DFT results

r2SCAN+U gives GeV3O9 (space group P4212, No. 90) a density of 3.59 g cm⁻³ and a decomposition energy ΔEd (compound minus competing phases) of 77 meV/atom. r2SCAN+rVV10 predicts that the (010) surface of Li2SnSe3 (space group Cc) has a γ_surf of 0.47 J/m2. r2SCAN predicts that BaGdCuO2(BO3) (space group P4bm, No. 100) has an atomic volume of 12.4 Å³ per atom. r2SCAN gives Sr2NiNbO6 (space group I4/m) a principal plasma energy ratio ħω_p,mid/ħω_p,max of 1, a flat-surface solar absorptance of 82 %, a daylight transmittance at a film thickness of 10 nm of 84 %, a localized surface plasmon resonance quality factor −ε1/ε2 at 633 nm of 0.00, a reflectance at 633 nm of 14 % and a 633 nm reflectivity contrast between light polarizations of 1 points.